[CeCl2(OH)(H2O)5]⁰(aq), dodecahedral, doublet by B3LYP-D4/C-PCM with 12 explicit outer waters => d_avg(Ce–Cl) 3.032 angstrom, mean Ce–OH bond distance 2.313 angstrom, average Ce–OH₂ bond length 2.621 angstrom, number of H-bonds donated by the solute to the outer waters 8, H-bond count with outer waters (solute as acceptor) 10